Ga4P2SbAs (Pm) (2 + 2 superlattice) was studied in PET-OMAD-S (machine-learned potential), where its G_VRH equals 37.17 GPa, its E_VRH equals 93.93 GPa, its Poisson's ratio (Voigt–Reuss–Hill average) equals 0.264, its Vickers hardness (empirical model) equals 5.612 GPa, its polycrystalline P-wave velocity equals 4.847 km/s and its polycrystalline shear wave velocity equals 2.747 km/s.

SnGeS4 (#17) (2/2 superlattice) was studied in DFT (r2SCAN), where its G_VRH equals 12.15 GPa, its E_VRH equals 30.22 GPa, its Poisson's ratio (Voigt–Reuss–Hill average) equals 0.244, its polycrystalline P-wave velocity equals 3.269 km/s, its polycrystalline shear wave velocity equals 1.902 km/s and its θD from the mean sound velocity equals 211.1 K.

CdHgTe2 (#156) (3/3 superlattice) was studied in PET-OMat-S+D3(BJ) (machine-learned potential), where its G_VRH equals 12.63 GPa, its E_VRH equals 34.34 GPa, its Poisson's ratio (Voigt–Reuss–Hill average) equals 0.360, its polycrystalline P-wave velocity equals 2.924 km/s, its polycrystalline shear wave velocity equals 1.368 km/s and its θD from the mean sound velocity equals 140.2 K.

Within PET-OMAD-S+D3(BJ) (machine-learned potential), orthorhombic SiS2 (remark: doubtful: it relaxed to a cell whose proportions differ from the given one's by over 8%) is found to have a G_VRH of 8.13 GPa, an E_VRH of 21.51 GPa and a Poisson's ratio (Voigt–Reuss–Hill average) of 0.323.